Simulation summary

single V atom substituted for S in free-standing monolayer 2H-WS2 by r2SCAN+rVV10 (remark: a lower bound, as the guest's own compounds aren't counted; not checked against measurements) => formation energy when neutral (W-rich, with V from bcc V) 2.89 eV, formation energy when neutral (S-rich, with V from bcc V) 4.17 eV
Pt-site Nb in free-standing 1T-PtSe2 single layer by HSE06 (remark: a hybrid suits the metal reservoir poorly; not checked against measurements) => formation energy when neutral (from bcc Nb and fcc Pt) -0.53 eV
Hf-site Mo in free-standing 1T-HfSe2 single layer by HSE06 (remark: depends on the cell's size; a lower bound, as the guest's own compounds aren't counted; not checked against measurements) => formation energy when neutral (Hf-rich, with Mo from bcc Mo) 3.78 eV, formation energy when neutral (Se-rich, with Mo from bcc Mo) -0.87 eV
Au_ad on the S-terminated surface of free-standing monolayer MoSSe (Janus 2H) by r2SCAN+rVV10 (remark: not checked against measurements) => formation energy when neutral (from fcc Au) 2.74 eV